{"compound": "tetragonal-phase (P4mm) PbTiO3(001) with SrO-terminated SrRuO3(001) top and bottom contacts shorted together", "system": "21 cation planes thick, ending in TiO2, cubic perovskite SrRuO3 strained to fit the film, abrupt single-domain model, planes counted from the interface that the polarization points away from", "method": "r2SCAN+rVV10", "remark": "not checked against measurements", "layer-averaged cation Bader charge (cation layer 19) [e]": 2.32, "layer-averaged cation Bader charge (cation layer 20) [e]": 1.43, "layer-averaged cation Bader charge (cation layer 21) [e]": 2.29}
{"compound": "the gas-phase dissociative electron attachment e⁻ + YF2 → YF + F⁻", "method": "PBE0-D3(BJ)//ωB97X-D3(BJ)", "remark": "not checked against measurements", "thermochemical threshold Eth(0 K) [eV]": 3.15}
{"compound": "rhombohedral ZnInGaO4", "space_group": "R3m, no. 160", "system": "Zn-site P, ordered structure, charge state +3, phonon-carrier scattering neglected, directionally averaged", "method": "PBEsol (partly with r2SCAN force constants) + T-matrix and Boltzmann transport", "remark": "the same calculation in r2SCAN missed its lab check on dopants that give free carriers; the defect's scattering is probably a little low; the real, disordered material conducts heat much less well", "defect concentration for a 10% reduction in lattice thermal conductivity at room temperature [per cm³]": 1.8e+19, "defect concentration for a 50% reduction in lattice thermal conductivity at room temperature [per cm³]": 3.5e+20}
{"compound": "reaction Ru(PhEt)(chd)* + O* → Ru(chd)* + cyclo[C(CH2CH3)CH(O)CHCHCHCH]* on Ru(10-15)", "system": "PhEt: ethylbenzene, chd: 1,3-cyclohexadiene", "method": "harmonic transition-state theory on RPBE//rev-vdW-DF2", "remark": "a bond is so stretched that an adsorbate may be little more than its pieces; the saddle is only one stage's, and another may be higher; the barrier may be far too high, as the path may not begin at the reactant's lowest pose; the path may not begin at the reactant's pose; DFT didn't follow the whole path", "200 °C forward rate constant per site at unit coverages, log10(k/s⁻¹)": -15.7, "300 °C forward rate constant per site at unit coverages, log10(k/s⁻¹)": -10.6, "400 °C forward rate constant per site at unit coverages, log10(k/s⁻¹)": -7.1}
{"compound": "gas-phase dissociation InF3(py)⁻ → InF2(py) + F⁻", "system": "py: pyridine", "method": "ωB97M-V//ωB97X-D3(BJ)", "remark": "not checked against measurements", "ΔE of dissociation at 0 K [eV]": 2.79}
{"compound": "initially bare Al(110), after adsorbing 8.9 H per nm²", "system": "reaction H(g) → H(surface), 0.90 nm² cell", "method": "RPBE//r2SCAN+rVV10", "remark": "r2SCAN+rVV10 missed its lab check; a rebuilt layer, which a real surface needn't reach", "mean energy change of the reaction on going from zero to this coverage [eV]": -2.18}
{"compound": "non-crystalline MgSiO3", "system": "reaction Mg-O + H2O → Mg-OH + H-O of one molecule with one Mg-O bond, at one 1.97 Å bond picked for a low transition state and for a low product, with the attacked Mg bonded to 4 O, and the leaving O to 1 Si and 2 Mg at angles of 91° and 141° to the bond", "method": "rev-vdW-DF2 on r2SCAN+rVV10 geometries", "remark": "barely checked against measurements; a learned potential made the glass; other bonds change too; probably about 0.2 eV too low, to judge by coupled cluster on molecules; the search is unsure in glasses with a metal; the attacked bond doesn't fully break; a higher saddle may lie on the way", "E(TS) − E(free molecule) − E(empty glass) [eV]": -0.45, "barrier height from the molecule's lowest-energy configuration adjacent to the bond [eV]": 0.92}
{"compound": "reaction RuCp2* → Ru(cyclo[CCHCHCHCH])(Cp)* + H* on Ru/Si-terminated CsCl-type RuSi(110)", "method": "harmonic transition-state theory on optB88-vdW//rev-vdW-DF2", "remark": "the same calculation in rev-vdW-DF2 missed its lab check on barriers; the barrier may be too low, as DFT didn't follow the whole path", "decadic logarithm of the forward rate coefficient in s⁻¹ at 200 °C": 9.1, "decadic logarithm of the forward rate coefficient in s⁻¹ at 300 °C": 9.6, "decadic logarithm of the forward rate coefficient in s⁻¹ at 400 °C": 10.0, "log10 of the reverse reaction rate per site in s⁻¹ at unit coverages and 300 °C": 1.2, "reactive sticking coefficient at 300 °C (log10)": -1.1}
{"compound": "Al on Hf's site in a stack of monoclinic HfO2(010) between Pt(111) electrodes", "system": "3.1 Å from the electrode's outer plane at interface 1, in the monoclinic HfO2, at a site bonded to 7 O, 9.4×10¹³ per cm²", "method": "r²SCAN", "remark": "one site in one model; the defect moves or rebonds away from this site", "defect-to-electrode electron transfer (Bader charge analysis)": -0.47, "closest-neighbor bond length of the Al atom, to O [Å]": 1.8, "Bader effective charge of the Al atom (negative = electrons gained) [e]": 2.59}
{"compound": "Si0.5Ge0.5(100)-(2×1) with one H per dimer atom, after substituting Br for 4.9 H per nm²", "system": "reaction H(surface) + HBr(g) → Br(surface) + H2(g), 1.23 nm² surface cell", "method": "r2SCAN+rVV10", "remark": "this method missed its lab check on metals; one random arrangement of the alloy", "mean energy change of the reaction on going from zero to this coverage [eV]": -0.87, "mean energy of reaction for raising the coverage from 3.3 per nm² to this value [eV]": -0.76}
{"compound": "CH3CHCHC adsorbate on Rh(211)", "method": "rev-vdW-DF2", "smallest bond length between C of the adsorbate and Rh of the surface [Å]": 2.00, "max. C-C bond length (adsorbate) [Å]": 1.50, "longest carbon-hydrogen bond length in the adsorbate [Å]": 1.11}
{"compound": "w-AlN", "system": "vacancy–O complex (Vac_Al–O_N), charge +1, spin 3/2, about Cs symmetry, nucleus: Al with 4 N at 1.87 to 1.89 Å, 1.89 Å from the atom with the most spin, mean of 2 alike", "method": "HSE", "remark": "a state with opposed spins is lower; the ground state is unsure; the isotropic part lacks core polarization", "²⁷Al Fermi contact coupling A_iso [MHz]": -9.80, "b(²⁷Al) = (A∥ − A_iso)/2 [MHz]": 0.30}
{"compound": "removal of one fluorine atom from an isolated TiF2(OH)2 molecule to leave TiF(OH)2", "method": "PBE0-D3(BJ)//ωB97X-D3(BJ)", "remark": "not checked against measurements", "BDE at 0 K [eV]": 5.64}
{"compound": "gaseous Ru(Me-amd)(CO)2⁺", "system": "singlet, cation of: dicarbonyl(N,N'-dimethylacetamidinato)ruthenium", "method": "r2SCAN-D4//ωB97X-D3(BJ)", "remark": "a ground state's spin is unsure", "Eel(S = 1) − Eel(S = 0) [eV]": -0.01}
{"compound": "amorphous In-Ga-Zn oxide (In:Ga:Zn = 1:3:6)", "system": "O atom (bonded to 1 In and 3 Zn; 2.80 Å from the defect) at interstitial H (charge -1; as a hydroxyl; nearest metals Zn at 2.5 Å, Zn at 2.5 Å, Zn at 2.6 Å, Zn at 2.8 Å and Zn at 3.0 Å)", "method": "HSE06 on r2SCAN geometries", "remark": "such values missed their lab check; a learned potential made the glass; it may ionize in a larger cell; metals trap two of the electrons, and in HSE06 such forms are almost never as stable as charge +1; the sign means little, as η is near 1", "C_Q (e²qQ/h) of ¹⁷O [MHz]": -2.09}
{"compound": "cubic TiN", "space_group": "Fm-3m, no. 225", "system": "Mn substituting for Ti at the unstable stacking fault for 1/2[1-10] slip on (110)", "method": "r²SCAN", "Bader charge on Mn at the site closest to the fault plane [e]": 1.26, "d_min(Mn–X) at the site nearest the fault plane, X = any neighboring atom [Å]": 1.98, "Bader charge of Mn far from the fault [e]": 1.35, "distance between Mn and its closest neighboring atom, far from the fault [Å]": 2.142, "relaxation volume at a bulk-like site far from the fault plane [Å3]": 1.1}
{"compound": "indium gallium oxide (amorphous, 3 In per 1 Ga)", "system": "O atom (bonded to 1 In and 2 Ga; 2.80 Å from the defect) at interstitial H (charge -1; as H on metal; nearest metals In at 1.8 Å, In at 2.0 Å, Ga at 2.8 Å, In at 3.0 Å and Ga at 3.1 Å)", "method": "r²SCAN", "remark": "such values missed their lab check; a learned potential made the glass; usually not the lowest form at this charge", "C_Q (e²qQ/h) of ¹⁷O [MHz]": 5.70, "electric field gradient asymmetry parameter": 0.26}
{"compound": "gaseous ZrF4(NHMe2)", "system": "name: (dimethylamine)tetrafluorozirconium", "method": "ωB97M-V//ωB97X-D3(BJ)", "remark": "not checked against measurements; the ion is at best metastable; a dipole-bound anion wouldn't show in this basis", "AEA [eV]": -0.13}
{"compound": "bare Cu(111)", "system": "reaction Ru(tmm)(CO)3 → Ru(tmm)(CO)2* + CO* (Ru(tmm)(CO)3 = tricarbonyl(trimethylenemethane)ruthenium) at a full inhibitor layer of methanesulfonic acid (bound by MeSO3H → CH3SO3* + ½ H2; 5.4 per nm²), 1.48 nm² cell", "method": "optB88-vdW//r2SCAN+rVV10", "remark": "not checked against measurements; a higher saddle may lie on the way; a surface atom is drawn up, over an unknown barrier; an unconfirmed saddle; the inhibitors move aside, over an unknown barrier; the reference layer relaxed to a lower form", "apparent activation energy relative to the separated reactants [eV]": 1.12, "activation energy Ea referenced to the adsorbed state [eV]": 1.72, "ΔETS, inhibited minus uninhibited surface, each at its best site [eV]": 1.16}
{"compound": "an SnS-type monolayer of GeS", "system": "at +4% biaxial strain, relaxed from a polar start", "method": "r2SCAN+rVV10", "remark": "not checked against measurements", "lattice constant along the armchair direction [Å]": 4.780, "zigzag lattice parameter azz [Å]": 3.676, "thickness between the outermost atomic planes [Å]": 2.57, "armchair component of the polar cation displacement [Å]": 0.804, "2D polarization (in-plane) [pC/m]": 524, "mean effective charge of a metal cation over its polar off-centre shift [e]": 3.6}
{"compound": "first intermediate in the aqueous cleavage of the Ti-O bond of Ti(OH)3-OSi(OH)3 (a cluster model of a silicate of Ti) by HCl", "system": "3 further explicit waters, etchant at 1 mol/L, its parts already together, a path on which the metal first binds the new group; at this point: with the bond whole and a new group other than water on the metal", "method": "B3LYP-D4/C-PCM", "distance between the central Ti and the leaving O [Å]": 1.864, "titanium–chlorine distance in the new bond [Å]": 2.356, "angle between the newly bound group and the leaving group at the reaction center [deg]": 135}
{"compound": "a-Al2O3 (7.2 OH/nm²)", "system": "MoOF4 adsorbed on a full inhibitor layer of aniline (bound by aniline + OH* → C6H6N* + H2O; 4.5 per nm²), less one molecule per cell,, 1.11 nm² supercell", "method": "optB88-vdW//r2SCAN+rVV10", "remark": "not checked against measurements; one patch of a glass that a learned potential made; the adsorbed precursor has a lower state, perhaps behind a barrier; the slab has a lower form", "ΔE_ads for the molecularly adsorbed state (negative = stable) [eV]": -1.21}
{"compound": "gallium zinc oxide (amorphous, 5 Ga per 1 Zn)", "system": "Zn atom (bonded to 4 O; 2.90 Å from the defect) at interstitial H (charge -1; as a hydroxyl; nearest metals Ga at 2.4 Å, Ga at 2.4 Å, Zn at 2.9 Å, Ga at 2.9 Å and Ga at 3.3 Å)", "method": "r²SCAN", "remark": "not checked against measurements; a learned potential made the glass; metals trap two of the electrons, and in HSE06 such forms are almost never as stable as charge +1; without the cell's charged background, about 0.2 eV higher per unit of positive charge; with the core hole its sign may differ", "initial-state Zn 1s core-level shift (CLS) from the mean Zn binding energy in the defect-free film [eV]": -0.79, "Zn 1s binding energy shift without final-state effects, relative to the same atom in the absence of the defect [eV]": -0.72}
{"compound": "CH3CH(CH2)OH adsorbate on Mo(110)", "method": "RPBE//rev-vdW-DF2", "remark": "the same calculation in rev-vdW-DF2 missed its lab check", "formation energy relative to CH4(g), H2O(g) and H2(g) [eV]": 2.88}
{"compound": "Sn-substituted SiGe (F-43m, 0.926% Sn occupancy on the Si site, 2.2×10²⁰ cm⁻³)", "system": "ordered alloy supercell, periodic charge-neutral doping, pristine r2SCAN lattice constants, SOC not included", "method": "TASK on r2SCAN geometries", "remark": "not checked against measurements", "root-mean-square matrix element for electron scattering by dopants, multiplied by the cell volume, at wavevector transfer 0.38 Å⁻¹ and 0.00 eV from the band edge [eV Å³]": 35}
{"compound": "Si3N4", "system": "primary N recoil, prototype: β-Si3N4, PKA site: on 3-fold axis, CN = 3 (Si), cell: 182 atoms, T = 0 K, PKA direction: [0.03 -0.27 0.24 1], angle to PKA→bonded neighbor vector: 41°, impact parameter b = 0.9 Å for N 2.7 Å ahead, E_PKA = 17.2 eV, one trajectory", "method": "r2SCAN molecular dynamics", "time of maximum potential energy [fs]": 45.8, "distance of the primary knock-on atom (PKA) from its initial position when the potential energy is highest [Å]": 2.16, "minimum N–N pair separation r_min attained in the simulation box [Å]": 1.27, "minimum N–Si distance reached in the cell [Å]": 1.36, "minimum Si–Si pair separation r_min attained in the simulation box [Å]": 2.39}
{"compound": "bare RuAl(110)", "system": "C atom (in C2H6Si; bonded to 3 H and Si; one of 2 alike) of reacted SiMe3Cl (split into C2H6Si (on Ru), CH3 (on Ru) and Cl (on Al and Ru)), coverage 1.00 per nm²", "method": "r2SCAN on r2SCAN+rVV10 geometries", "remark": "other products may be lower", "C Bader charge (ground state) [e]": -0.71, "Bader charge of C with the core hole (hole charge included) [e]": -1.38, "Bader electrons gained by the adsorbate upon core-hole creation (overestimates the charge transfer)": 0.71}
{"compound": "cubic CoSi2", "space_group": "Fm-3m, no. 225", "system": "random distribution of P on the Si sublattice, 9% of Si sites, equivalent to 5.8 per 100 total lattice sites", "method": "r2SCAN on PBEsol geometries", "approximate Co share of the projected DOS at the Fermi level [%]": 78, "approximate Si share of the projected DOS at the Fermi level [%]": 20, "approximate P share of the projected DOS at the Fermi level [%]": 2}
{"compound": "the bcc W(110) / 7 C atoms per nm² / fcc Cu(111) junction", "system": "listed from the bottom up, matched at 14:18 surface cells, strained by up to 1.3%, each crystal's close-packed rows turned from the last one's by 6°", "method": "GGA-PBEsol", "remark": "the same calculation in r2SCAN missed its lab check; an idealized interface; a lower structure may exist", "W_sep at the weakest cut [J/m2]": 3.06}
{"compound": "anatase-phase TiO2 with 1 Mg substituted for Ti and 1 O atom removed in a cell of 12 formula units", "system": "lowest in energy of the arrangements tried, cell shape and volume relaxed, space group P1, parent anatase cell axes with a ≤ b", "method": "PBEsol on r2SCAN+rVV10 geometries", "remark": "not checked against measurements", "average titanium Born charge along a [e]": 6.28, "mean titanium dynamical effective charge along the b axis [e]": 5.71, "average Born effective charge of Ti along the c axis [e]": 5.47, "average magnesium Born charge along a [e]": 2.41, "mean magnesium dynamical effective charge along the b axis [e]": 2.04, "average Born effective charge of Mg along the c axis [e]": 2.37}
{"compound": "gas-phase dissociation GeMe(OH)2⁺ → GeMe(OH) + OH⁺", "method": "ωB97M-V//ωB97X-D3(BJ)", "remark": "not checked against measurements", "ΔE of dissociation at 0 K [eV]": 8.73}
{"compound": "Ru lattice-matched in-plane to an Ta(110) substrate", "method": "r2SCAN+rVV10", "lower principal misfit strain (positive if stretched) (against its own hcp (0001)) [%]": -0.3, "higher principal misfit strain (positive if stretched) (against its own hcp (0001)) [%]": 22.2, "film strain from lattice misfit, bcc (110) at the same volume per atom as the unstrained state (positive for tension) [%]": 10.1}